According to ωB97M-V without VV10//ωB97X-D3(BJ), gaseous RhCp(C2Me2)(CO) (name: (2-butyne)(carbonyl)(cyclopentadienyl)rhodium) has a dipole moment of 1.93 D. According to ωB97X-D3(BJ), gaseous Ti(N(CH3)2)3Cp has a dipole moment of 0.39 D. At the ωB97X-D3(BJ) level, gaseous RhH(EtCp)(SiH3) shows a dipole moment of 1.60 D. At the PBE0-D3(BJ) level, gaseous Ga(mmp)3 (mmp: 1-methoxy-2-methyl-2-propoxo) shows a dipole moment of 1.57 D, an E_HOMO of -6.68 eV, a computed E_LUMO − E_HOMO of 6.45 eV, a zero point energy of 1257.1 kJ mol⁻¹, an entropy at 298 K and standard pressure of 745 J/(mol K) and a harmonic wavenumber of the most intense infrared absorption of 1215 1/cm. At the PBE0-D3(BJ) level, gaseous ReO3(OH) shows a dipole moment of 3.23 D, an E_HOMO of -9.75 eV, a computed E_LUMO − E_HOMO of 6.86 eV, a zero point energy of 61.0 kJ mol⁻¹, an entropy at 298 K and standard pressure of 331 J/(mol K) and a harmonic wavenumber of the most intense infrared absorption of 1030 1/cm. According to scalar-relativistic r2SCAN, a pair of neutral Br and Zr atoms in vacuum (lowest state found, a positive value means Zr is the positive end of the dipole) has a dipole moment function μ(R) at R = 2.2 Å of 1.97 D. According to ωB97M-V without VV10//ωB97X-D3(BJ), gaseous Pd(CO)4 (name: tetracarbonylpalladium) has a dipole moment of 0.00 D. According to ωB97M-V without VV10//ωB97X-D3(BJ), gaseous As(SiH3)2 (name: bis(silyl)arsenic) has a dipole moment of 0.15 D. At the ωB97X-D3(BJ) level, gaseous NH2SiH2NHSiH2NH2 shows a dipole moment of 1.36 D. According to PBE0-D3(BJ), gaseous Ag(OtBu) has a dipole moment of 3.84 D, an E_HOMO of -6.28 eV, a computed E_LUMO − E_HOMO of 3.58 eV, a zero point energy of 325.6 kJ mol⁻¹, an entropy at 298 K and standard pressure of 372 J/(mol K) and a harmonic wavenumber of the most intense infrared absorption of 3092 1/cm. According to rev-vdW-DF2, gaseous In(iPr-amd)2Cl (from the crystal with space group C2/c, 2 formula units per primitive cell) has a dipole moment of 5.13 D, a lowest vibrational frequency in the harmonic approximation of 25 1/cm, an average In–Cl bond length of 2.405 Å and an average In–N bond length of 2.237 Å. According to scalar-relativistic r2SCAN, an isolated pair of neutral K and Rh atoms (lowest electronic state found, positive if the Rh end is positive) has a dipole moment function μ(R) at R = 1.2 Å of 1.51 D, a dipole moment function μ(R) at R = 1.3 Å of 1.02 D, a dipole moment function μ(R) at R = 1.4 Å of 0.37 D, a dipole moment function μ(R) at R = 1.5 Å of -0.35 D, a dipole moment function μ(R) at R = 1.6 Å of -1.08 D and a dipole moment function μ(R) at R = 1.8 Å of -2.46 D. At the PBE0-D3(BJ) level, gaseous MoCl3(NH2)2 shows a dipole moment of 1.97 D, an E_HOMO of -7.28 eV, a computed E_LUMO − E_HOMO of 2.99 eV, a zero point energy of 149.4 kJ mol⁻¹, an entropy at 298 K and standard pressure of 400 J/(mol K) and a harmonic wavenumber of the most intense infrared absorption of 489 1/cm. At the scalar-relativistic r2SCAN level, an isolated pair of neutral Pd and Tl atoms (lowest electronic state found, positive if the Tl end is positive) shows a dipole moment function μ(R) at R = 0.9 Å of 1.58 D, a dipole moment function μ(R) at R = 1 Å of -0.96 D, a dipole moment function μ(R) at R = 1.1 Å of -0.81 D, a dipole moment function μ(R) at R = 1.2 Å of -0.03 D, a dipole moment function μ(R) at R = 1.3 Å of 1.10 D and a dipole moment function μ(R) at R = 1.4 Å of 0.32 D. According to scalar-relativistic r2SCAN, an isolated pair of neutral La and Ta atoms (lowest electronic state found, positive if the Ta end is positive) has a dipole moment function μ(R) at R = 1.5 Å of -1.42 D, a dipole moment function μ(R) at R = 1.6 Å of -1.35 D, a dipole moment function μ(R) at R = 1.8 Å of -1.76 D, a dipole moment function μ(R) at R = 2 Å of -5.14 D and a dipole moment function μ(R) at R = 2.2 Å of -5.03 D. According to scalar-relativistic r2SCAN, a pair of neutral N and V atoms in vacuum (lowest state found, a positive value means V is the positive end of the dipole) has a dipole moment function μ(R) at R = 0.1 Å of 4.26 D, a dipole moment function μ(R) at R = 0.125 Å of 4.17 D, a dipole moment function μ(R) at R = 0.15 Å of 3.99 D, a dipole moment function μ(R) at R = 0.2 Å of 3.52 D, a dipole moment function μ(R) at R = 0.25 Å of 2.86 D and a dipole moment function μ(R) at R = 0.3 Å of 1.87 D. At the PBE0-D3(BJ) level, gaseous BH2I shows an electric dipole moment of 0.41 D, an E_HOMO of -7.59 eV, a computed frontier orbital energy gap of 5.37 eV, a zero-point vibration energy of 52.8 kJ mol⁻¹ and an entropy S°(T) at T = 298 K of 254 J/(mol K). According to PBE0-D3(BJ), gaseous Ir(MeCp)(chd) (chd: 1,3-cyclohexadiene) has an electric dipole moment of 1.13 D, an E_HOMO of -5.67 eV, a computed frontier orbital energy gap of 5.47 eV, a zero-point vibration energy of 624.0 kJ mol⁻¹ and an entropy S°(T) at T = 298 K of 450 J/(mol K). At the scalar-relativistic r2SCAN level, a pair of neutral N and Ca atoms in vacuum (lowest state found, a positive value means Ca is the positive end of the dipole) shows a dipole moment function μ(R) at R = 1.5 Å of 6.11 D, a dipole moment function μ(R) at R = 1.6 Å of 7.11 D and a dipole moment function μ(R) at R = 1.8 Å of 8.86 D. According to ωB97X-D3(BJ), gaseous Hf(Si(OH)3)Cp2Cl has a dipole moment of 2.38 D. At the ωB97X-D3(BJ) level, gaseous Rh(CH3N(CH3)NH)(CO)2 shows a dipole moment of 4.30 D. According to ωB97M-V without VV10//ωB97X-D3(BJ), gaseous PbOF2 (name: difluorooxolead) has a dipole moment of 0.21 D. At the PBE0-D3(BJ) level, gaseous Li(triaz) (triaz: 1,3-diisopropyltriazenido) shows a dipole moment of 3.66 D, an E_HOMO of -5.39 eV, a computed E_LUMO − E_HOMO of 4.65 eV, a zero point energy of 536.2 kJ mol⁻¹, an entropy at 298 K and standard pressure of 446 J/(mol K) and a harmonic wavenumber of the most intense infrared absorption of 1423 1/cm. At the PBE0-D3(BJ) level, gaseous Si(NEtMe)4 shows a dipole moment of 0.13 D, an E_HOMO of -5.83 eV, a computed E_LUMO − E_HOMO of 5.61 eV, a zero point energy of 1172.4 kJ mol⁻¹, an entropy at 298 K and standard pressure of 665 J/(mol K) and a harmonic wavenumber of the most intense infrared absorption of 1042 1/cm.